* Ba₄HfTiZr₂O₁₂ (I4/mmm, no. 139): DFT-PBEsol (remark: doubtful) electron effective mass 0.70 mₑ
* KO4Br (I41/a): RPBE electron effective mass 0.93 mₑ
* Ca₃ZnF₈ (Pm3̄m, no. 221): DFT-PBEsol electron effective mass 0.56 mₑ
* LiAgCl₂ (P4/mmm, no. 123): DFT-PBE electron effective mass 0.30 mₑ